DFT results

| Compound | System | Functional | Remark | d_min(Ta–F) [angstrom] | Distance from Ta to its farthest bonded F neighbor [angstrom] | Ta(adsorbate)-O(surface) bond distance [angstrom] | z − z(top heavy atom of the adsorbate-free surface) [angstrom] |
|---|---|---|---|---|---|---|---|
| Si(100)-(2×1), with one OH and one H on each dimer, and every OH on the same side of the row | Ta atom (bonded to 5 F, and to O of the surface) of intact adsorbed TaF5, coverage 0.85 per nm² | r2SCAN+rVV10 | the surface is metastable, as it has a lower form | 1.85 | 1.92 | 2.16 | 1.5 |